r2SCAN+rVV10 gives the etch step (*Ge)2GeF2 + HCl(g) → (*Ge)GeClF2 + *GeH (HCl breaking the Ge-Ge back bond; once the site has reacted with 1 HF) on Ge(100)-(2×1), with one H on each dimer atom (1.28 nm² cell) a Ge-Cl distance at the transition state (a bond that the reaction forms) of 2.50 Å, a Ge-H distance at the transition state (a bond that the reaction forms) of 1.89 Å, a scissile Cl–H bond length in the transition structure of 1.54 Å, a TS bond distance of the Ge–Ge bond cleaved in the reaction of 2.85 Å and a TS imaginary frequency (lower bound) of 770 cm⁻¹.